First-principles data

Formula & Functional & Remark & Result \\
\hline
GaSb/AlGaSb (Al content 50%) heterojunction, pseudomorphic on GaSb(001) & HSE06+SOC & - & electron barrier from the first layer into the second 0.371 eV; hole barrier from the first layer into the second 0.224 eV; calculated first layer's gap 0.589 eV; calculated second layer's gap 1.184 eV \\
AlPSb (Sb content 31.25%)/GaAs heterojunction, pseudomorphic on GaAs(001) & HSE06+SOC & - & electron barrier from the first layer into the second 0.048 eV; hole barrier from the first layer into the second -0.168 eV; calculated first layer's gap 1.424 eV; calculated second layer's gap 1.304 eV \\
InAlAs (In content 68.75%)/In$_{0.8125}$Ga$_{0.1875}$As$_{0.8125}$P$_{0.1875}$ heterojunction, pseudomorphic on In$_{0.6875}$Ga$_{0.3125}$As(001) & HSE06+SOC & - & electron barrier from the first layer into the second -0.304 eV; hole barrier from the first layer into the second -0.085 eV; calculated first layer's gap 0.982 eV; calculated second layer's gap 0.593 eV \\
LaSc0.5Lu0.5O3/LaScO3 on LaSc0.5Lu0.5O3(001) & a dielectric-dependent hybrid+SOC & this method failed a lab check: barrier for electrons & electron barrier from the first layer into the second -0.410 eV \\
Zn0.75Cd0.25Te/MgSe0.8125Te0.1875 on GaSb(001) & HSE06+SOC & - & electron barrier from the first layer into the second -0.045 eV; hole barrier from the first layer into the second 1.281 eV; calculated first layer's gap 1.725 eV; calculated second layer's gap 2.961 eV \\
InP/In$_{0.25}$Ga$_{0.75}$P$_{0.5}$Sb$_{0.5}$ heterojunction, pseudomorphic on InP(001) & HSE06+SOC & - & electron barrier from the first layer into the second 0.287 eV; hole barrier from the first layer into the second -0.660 eV; calculated first layer's gap 1.384 eV; calculated second layer's gap 1.011 eV \\
MgSSe (Se content 56.25%)/ZnSeTe (Te content 62.5%) heterojunction, pseudomorphic on InP(001) & HSE06+SOC & - & electron barrier from the first layer into the second -0.146 eV; hole barrier from the first layer into the second -1.727 eV; calculated first layer's gap 3.729 eV; calculated second layer's gap 1.857 eV \\
Si0.8125Ge0.1875/Si0.9375Ge0.03125Sn0.03125 on Si(001) & HSE06+SOC & - & electron barrier from the first layer into the second -0.058 eV; hole barrier from the first layer into the second 0.026 eV; calculated first layer's gap 0.980 eV; calculated second layer's gap 0.948 eV \\
ZnSeTe (Te content 12.5%)/Zn$_{0.5625}$Cd$_{0.4375}$S$_{0.9375}$Te$_{0.0625}$ heterojunction, pseudomorphic on GaAs(001) & HSE06+SOC & - & electron barrier from the first layer into the second -0.370 eV; hole barrier from the first layer into the second 0.529 eV; calculated first layer's gap 2.072 eV; calculated second layer's gap 2.230 eV \\
In$_{0.5}$Al$_{0.25}$Ga$_{0.25}$As/InP heterojunction, pseudomorphic on InP(001) & HSE06+SOC & - & electron barrier from the first layer into the second 0.062 eV; hole barrier from the first layer into the second 0.309 eV; calculated first layer's gap 1.013 eV; calculated second layer's gap 1.384 eV \\
Hg$_{0.1875}$Mg$_{0.8125}$S$_{0.1875}$Se$_{0.8125}$/CdSSe (Se content 56.25%) heterojunction, pseudomorphic on CdS$_{0.4375}$Se$_{0.5625}$(001) & HSE06+SOC & - & electron barrier from the first layer into the second -0.568 eV; hole barrier from the first layer into the second -0.248 eV; calculated first layer's gap 2.457 eV; calculated second layer's gap 1.641 eV \\
AlAs/In0.1875Al0.5625Ga0.25P on GaAs(001) & HSE06+SOC & - & electron barrier from the first layer into the second -0.160 eV; hole barrier from the first layer into the second 0.153 eV; calculated first layer's gap 1.971 eV; calculated second layer's gap 1.965 eV \\